Calculated properties

oxygen atom transfer between Mo(CH2CHCHCH2)2 and N2O to give MoO(CH2CHCHCH2)2 and N2 in the gas phase by ωB97X-D3(BJ) -> distance between the newly bonded Mo and O atoms in the first product 1.65 angstrom, Mayer bond order (MBO) of the newly formed Mo–O bond in the first product 2.05, Hirshfeld partial charge on the Mo atom of the first product 0.65 e